Calculated properties

## cubic spinel trigermanium tetranitride
r2SCAN+rVV10 results
bulk modulus: 252 GPa
lab value: bulk modulus 296 GPa (γ)